First-principles data

tetragonal PbPt₂Sr₅ [I4/mcm] by r²SCAN => calculated density 6.50 g/cm³, energy relative to competing phases -6 meV per atom, E_coh per atom 3.67 eV per atom, electronic density of states at the Fermi level N(E_F) 0.52 per eV per atom
orthorhombic Ta₃MnO₆ [Immm] by r2SCAN+U => calculated density 9.86 g/cm³, energy relative to competing phases 18 meV per atom, electronic density of states at the Fermi level N(E_F) 0.26 per eV per atom
monoclinic Hg₂LiO₂ [C2/m] by r²SCAN => calculated density 8.48 g/cm³, energy relative to competing phases 36 meV per atom, E_coh per atom 2.50 eV per atom
tetragonal Sc₃LaBa₂O₈ [P4/mmm] by PBE => calculated density 5.32 g/cm³, energy relative to competing phases -13 meV per atom, E_coh per atom 6.54 eV per atom
rhombohedral Se₃S₃Cl₆ [R3] by r2SCAN+D4 => calculated density 2.43 g/cm³, energy relative to competing phases 281 meV per atom
orthorhombic sodium nitrate [Cmcm] by r²SCAN => calculated density 1.87 g/cm³, energy relative to competing phases 68 meV per atom, E_coh per atom 3.81 eV per atom [experiment: NaNO3 (R-3c): density 2.257 g/cm³ (given as specific gravity), cohesive energy 1795.4 kJ/mol (enthalpy of atomisation at 298 K)]
rhombohedral SrEuC₂O₆ [R3m] by r²SCAN => calculated density 4.69 g/cm³, energy relative to competing phases 32 meV per atom, E_coh per atom 6.02 eV per atom
K3CrF6 [Fm-3m] by r2SCAN+U+rVV10 => calculated density 2.89 g/cm³, energy relative to competing phases 30 meV per atom
monoclinic TiCoAs₂O₆ [P2₁/c] by r2SCAN+U => calculated density 5.28 g/cm³, energy relative to competing phases 132 meV per atom
orthorhombic AcSCl [Pca2₁] by r²SCAN => calculated density 5.24 g/cm³, energy relative to competing phases 16 meV per atom, E_coh per atom 5.28 eV per atom
nadorite (PbSbO₂Cl) by r²SCAN => calculated density 6.93 g/cm³, energy relative to competing phases -53 meV per atom, E_coh per atom 3.92 eV per atom [experiment: density 7.2 g/cm³ (nadorite)]
Li2CoSi3 [P63/mmc] by r²SCAN => calculated density 3.34 g/cm³, energy relative to competing phases 39 meV per atom, E_coh per atom 3.94 eV per atom, electronic density of states at the Fermi level N(E_F) 0.28 per eV per atom